Computed values

Crystal & Symmetry & System & Method & Result \\
\hline
TiTaO4 & P-421m & -2.25% biaxial strain in the (001) plane & AM05 & mean density of states in a window of roughly ±0.4 eV centred on E$_{F}$ 0.525 states/eV per atom; spin polarisation of the electronic states near the Fermi level 49.42 %; maximum local spin moment 0.681 Bohr magnetons; elastic strain energy 13.63 meV per atom; average in-plane stress (tensile positive) -8.520 GPa \\
Ta2Re2SeTe7 & P3m1 & - & r2SCAN+rVV10 & mean density of states in a window of roughly ±0.4 eV centred on E$_{F}$ 0.653 states/eV per atom \\